Calculated properties

Formula & Symmetry & System & Functional & Remark & Result \\
\hline
aqueous oxidation of the Si-C bond of Si(OSiH3)3-CH3 (a cluster model of a low-k organosilicate) by H2O2 with F⁻ & - & extra explicit H2O: 3, etchant: 1 M and preassociated, oxidation: multistep & PBE0-D3(BJ)/SMD//B3LYP-D4 & this method missed its lab check & relative Gibbs energy of the pre-reactive complex (25 °C, separated reactants as zero) 26.9 kJ mol⁻¹; ΔG‡(TS1) vs. separated reactants (Si–O formation + H transfer, 25 °C) 82.4 kJ mol⁻¹; Gibbs energy of the addition intermediate at 25 °C measured from the isolated reactants 77.3 kJ mol⁻¹; Gibbs energy of the second transition state relative to the separated reactants (C-O forms, Si-C breaks, O-O breaks and H transfer, 25 °C) 141.8 kJ/mol; Gibbs energy ΔG of the post-reactive complex relative to the reactants at infinite separation (25 °C) -307.5 kJ mol⁻¹ \\
Mo-for-Zr substitution in amorphous Zr41Si11N48 & - & averaged over sites & PBEsol on r2SCAN geometries & not checked against measurements; a learned potential made the glass; sites were chosen for an easy hop of the host's atom & vacancy binding energy, E_b, with a neighbouring Zr vacancy (positive if attractive) 0.01 eV; E_m (hop into adjacent Zr vacancy) 1.81 eV; relative activation energy for vacancy hopping vs Zr (barrier difference less binding) -0.41 eV \\
a-SiO2 with an OH site density of 4.1 sites/nm² & - & reaction O-H* + Ru(tmm)(CO)3 → O-Ru(CO)3(tmm·H)* (Ru(tmm)(CO)3 = tricarbonyl(trimethylenemethane)ruthenium) at a full inhibitor layer of 1,2,4-triazole (bound by triazole + OH* → C2H2N3* + H2O; 3.4 per nm²), 1.45 nm² slab cell, gas phase at 10 Pa & transition-state theory on ωB97M-V//r2SCAN+rVV10 & not checked against measurements; an unconfirmed saddle; one patch of a glass that a learned potential made; the product can fall back, so it assumes a further step that takes 1 s; the slab has a lower form; with estimated vibrations & common logarithm of the net per-site reaction rate in s⁻¹ at 150 °C, competition from other reactions ignored -31.9; common logarithm of the net per-site reaction rate in s⁻¹ at 250 °C, competition from other reactions ignored -28.5; common logarithm of the net per-site reaction rate in s⁻¹ at 350 °C, competition from other reactions ignored -26.3 \\
CoSi2 (cobalt disilicide) & Fm-3m & free-standing [100] NW (diameter 1.2 nm), 48 atoms/cell, cell formula Co16Si32, 300 K, I ∥ wire axis & RPBE on rescaled r2SCAN geometries & not checked against measurements; functionals differ widely on its moments; its moments gain little, and may vanish with more k-points & ballistic Landauer conductance at μ − E_F = -0.2 eV 5.57 G₀; ballistic Landauer conductance at μ − E_F = -0.1 eV 5.72 G₀; ballistic Landauer conductance at μ − E_F = +0.1 eV 5.35 G₀; ballistic Landauer conductance at μ − E_F = +0.2 eV 7.50 G₀ \\
amorphous indium gallium zinc oxide with an atomic ratio of In:Ga:Zn = 1:2:1 & - & O atom (bonded to 3 Ga; 3.09 Å from the defect) at interstitial H (charge -1; as a hydroxyl; nearest metals Zn at 2.4 Å, Ga at 2.5 Å, Zn at 2.6 Å, Ga at 2.7 Å and Zn at 2.7 Å) & HSE06 on r2SCAN geometries & such values missed their lab check; a learned potential made the glass; it may ionize in a larger cell; metals trap two of the electrons, and in HSE06 such forms are almost never as stable as charge +1 & ¹⁷O quadrupolar coupling constant C_Q 5.49 MHz \\
ZrO2:Ba (Pca2₁, 6.25% cation-site substitution, 3.12% of O sites vacant for charge balance) & - & one Zr30Ba2O62 quasi-random supercell as a single-domain (001) film, equibiaxial strain of -2%, Voigt axes set with 1 on the long axis and 3 on the polarization vector counted from the fluorite structure & DFT (PBEsol) & not checked against measurements & C44 80 GPa; C55 80 GPa; C66 109 GPa \\
gaseous GeH2(CO) & - & name: carbonyldihydridogermanium & binary-encounter-Bethe (BEB) theory on Hartree-Fock orbitals with an ωB97M-V threshold & not checked against measurements & electron-impact total ionization cross section (TICS) at 10 eV 0.256 Å²; electron-impact total ionization cross section (TICS) at 12 eV 0.794 Å²; electron-impact total ionization cross section (TICS) at 15 eV 1.81 Å²; electron-impact total ionization cross section (TICS) at 20 eV 3.33 Å²; electron-impact total ionization cross section (TICS) at 30 eV 5.45 Å²; electron-impact total ionization cross section (TICS) at 50 eV 6.90 Å² \\
thermal ALD of Al3Sc on Al/Sc-terminated Al3Sc(111) from ScCp3, then Al(CH3CH(CH2)CH3)3 & - & doses: 10 Pa for 2 s then 100 Pa for 10 s, with 5 s purges & a mean-field microkinetic model on r2SCAN+rVV10//rev-vdW-DF2 (worse than guessing on published processes) & this model missed its lab check; the precursor already loosens a ligand as it lands; the model has no sink for the precursor's carbon, so any that stays limits growth; no growth of Al3Sc, with solid C favoured; that may be false, as this functional puts deposition too far uphill; the co-reactant alone keeps depositing its own metal & net Al deposition per ALD cycle at 400 °C 0.00 atoms/nm²; net Sc deposition per ALD cycle at 400 °C 0.00 atoms/nm² \\
HBr-induced splitting of GeH2(OH)-SGeH3 (GeS2 model cluster) at its Ge–S bond under aqueous conditions & - & direct mechanism with no adduct intermediate, 3 additional explicit waters, preformed etchant complex at 1 mol/L & ωB97M-V/C-PCM//B3LYP-D4 & this method missed its lab check & relative Gibbs energy of the pre-reactive complex (25 °C, separated reactants as zero) 9.1 kJ mol⁻¹; free energy of activation (ΔG‡) measured from the separate reactants for Ge-S bond rupture accompanied by Ge-Br bond formation and hydrogen transfer at 25 °C 75.6 kJ mol⁻¹; Gibbs energy ΔG of the post-reactive complex relative to the reactants at infinite separation (25 °C) 35.8 kJ mol⁻¹ \\
gas-phase dissociative ionization e⁻ + HfMeCl → HfCl + CH3⁺ + 2 e⁻ & - & - & r2SCAN-D4//ωB97X-D3(BJ) & not checked against measurements & thermodynamic threshold energy at 0 K 13.25 eV \\
InGaZnO4 quenched into the amorphous state at 3 K ps⁻¹ & - & Ga atom (bonded to 4 O; 2.71 Å from the defect) at an O vacancy holding one H (charge +1; as H on metal; the missing O was bonded to 3 Ga; nearest metals Ga at 1.6 Å, Ga at 2.1 Å, Ga at 2.7 Å, Ga at 2.8 Å and In at 3.3 Å) & HSE06 on r2SCAN geometries & such values missed their lab check; a learned potential made the glass; includes a lasting rearrangement of the glass & ⁷¹Ga quadrupolar coupling constant C_Q 17.8 MHz \\
adsorbed SiH2I2 on the NH-terminated TiN(111) surface, with NH groups occupying all of the next N positions & - & adsorbed without dissociation, 1.08/nm² & rev-vdW-DF2 & not checked against measurements; an idealized termination; at best metastable, as a reacted form is lower in r2SCAN+rVV10 & electronic adsorption energy ΔE_ads, exothermic negative -0.43 eV \\
HN(CH3)2 adsorbed at the (011) face of PtSi with Si termination (axis convention b < a < c) & - & - & r2SCAN+rVV10//rev-vdW-DF2 & the same calculation in rev-vdW-DF2 missed its lab check on binding energies & G_ads (harmonic), 10 Pa, 200 °C -0.60 eV; G_ads (harmonic), 10 Pa, 300 °C -0.35 eV; G_ads (harmonic), 10 Pa, 400 °C -0.09 eV \\
(-111) facet of monoclinic HfO2 bearing 2.3 terminal and 6.9 bridging chlorine atoms per square nanometer & - & bis(cyclopentadienyl)ruthenium adsorbed, lateral cell area: 1.31 nm² & transition-state theory on optB88-vdW//r2SCAN+rVV10 & not checked against measurements; includes the strain of a crowded layer & activation energy of non-dissociative desorption at 250 °C (Arrhenius) 0.49 eV; log10[k_des,mol (s⁻¹)] at 150 °C 10.2; log10[k_des,mol (s⁻¹)] at 250 °C 11.3; log10[k_des,mol (s⁻¹)] at 350 °C 12.1; log10[k_des,mol (s⁻¹)] at 450 °C 12.6 \\
OH-bearing a-Al2O3 + 7.2 HCl(ads)/nm² in a rearranged geometry & - & lateral cell area of 1.11 nm² & rev-vdW-DF2//r2SCAN+rVV10 & a rebuilt layer, which a real surface needn't reach; one patch of a glass that a learned potential made & shift of the vacuum level from the unmodified surface, relative to the potential deep in the slab 1.71 eV \\
CH3NC(CH3)O* on Ni(111) & - & - & r2SCAN+rVV10//rev-vdW-DF2 & the same calculation in rev-vdW-DF2 missed its lab check & formation energy (gas-phase reference states: CH4, NH3, H2O, H2) 2.40 eV \\